Simulation summary

We ran DFT-r2SCAN on orthorhombic TiPt2Zn (Pmmn) and found that its dip position in the reflection spectrum is 390 nm and its reflectance at the dip is 50 %.
We ran DFT-r2SCAN on tetragonal Sc4PdAg3 (P4/mmm) (remark: metallic, and in good metals electrons carry most of the heat) and found that its electronic contribution to the thermal conductivity at 300 K (Wiedemann–Franz law) is 36 W/(m K), its B/G is 2.80, its longitudinal sound velocity is 4.65 km s⁻¹, its S-wave velocity V_S is 2.29 km s⁻¹, its Debye velocity is 2.57 km s⁻¹, its Debye temperature is 285 K and its minimum lattice contribution to the thermal conductivity is 0.71 W/(m K).
When spinel CdCr2Se4 is calculated with DFT-r2SCAN, the mean local plus induced spin moment per Cr atom is 3 μB.
When orthorhombic NiGeP (Pmn2_1) is calculated with DFT-r2SCAN, the shortest Ni–P bond length is 2.23 Å and the shortest Ge–P bond length is 2.37 Å.
When monoclinic Ni4Rh3Ir2 (C2/m) is calculated with DFT-r2SCAN, the Fermi-level DOS including spin-orbit effects is 1.15 per eV per atom and the SOC-corrected cohesive energy is 5.17 eV per atom.
When monoclinic C11H17NO2 (P2_1) is calculated with r²SCAN+rVV10, the calculated bandgap energy is 4.40 eV.
When rhombohedral MgGa2HfO6 (R3) is calculated with DFT-r2SCAN, the electron effective mass in the ab plane is 0.40 m_0 and the electron effective mass along the c axis is 0.39 m_0.
We ran DFT-r2SCAN on monoclinic Mg2ZnAl2 (C2/c) and found that its imaginary dielectric function ε_2 (interband only) at 3 eV is 9.6 and its imaginary dielectric function ε_2 (interband only) at 5 eV is 1.8.